| crystal | space group | system | theory | remark | result |
|---|---|---|---|---|---|
| ordered NbS<sub>1.5</sub>Se<sub>0.5</sub> | P3m1 | at 1.5 GPa | r2SCAN+D3(BJ) | - | volume 19.5 Å³ per atom |
| calcium gallium oxide (CaGa<sub>4</sub>O<sub>7</sub>) | C2/c | -2% strain applied along the [001] axis | PBE | - | lattice constant a 13.33 Å; lattice constant b 9.289 Å; lattice constant c 5.574 Å; density 4.274 g/cm³; mean distance to the nearest neighbour 1.888 Å; shortest distance from Ga to its first shell of neighbours 1.825 Å |
| V<sub>4</sub>CN<sub>3</sub> | Pm-3m | at 7.5 GPa | revPBE | - | volume 8.7 Å³ per atom |
| NiCuIn3 | P3m1 | - | PBEsol | doubtful: it includes the strain energy of another functional's geometry | energy of formation -0.10 eV per atom |
| ordered W<sub>0.5</sub>Mo<sub>0.5</sub> | Cmmm | +1.5% shear, axes [100] and [001] | PET-MAD-S 1.6 (machine-learned potential) | - | energy relative to the unstrained cell 1.193 meV/atom; shear stress 1.589 GPa |
| hafnium sulfide (HfS<sub>2</sub>) | Fm-3m | - | PBEsol | - | volume 19.3 Å³ per atom |
| SrPbHfTiO<sub>6</sub> | Pmmm | +1.5% biaxial strain parallel to (001) | PBEsol | - | lattice constant a 4.091 Å; lattice constant b 5.720 Å; lattice constant c 5.603 Å; density 7.816 g/cm³; mean distance to the nearest neighbour 2.148 Å; shortest distance from Ti to its first shell of neighbours 1.948 Å |
| MoSeS | C2/m | +1% biaxial strain parallel to (100) | GFN1-xTB (tight binding) | doubtful: it relaxed to a cell whose proportions differ from the given one's by over 8% | volume 19.4 Å³ per atom |
| vanadium sulfide (V<sub>2</sub>S<sub>5</sub>) | Pbam | at 10 GPa | PBEsol | - | net moment 0.15 μB per atom |
| silver copper oxide (Ag<sub>3</sub>Cu<sub>5</sub>O<sub>4</sub>) | Cm | - | vdW-DF-cx | - | hole mass (harmonic mean over directions) 0.673 m_e |
| CrGe<sub>2</sub>S<sub>3</sub> | Immm | [001] axis strained by +2.4%, remaining dimensions unchanged | PBEsol | - | mean distance to the nearest neighbour 2.561 Å; shortest distance from Ge to its first shell of neighbours 2.619 Å; longest distance from Ge to its first shell of neighbours 2.780 Å |
| antiperovskite Co<sub>3</sub>SnC | - | ferromagnetic | PBEsol | - | net moment 0.30 μB per atom |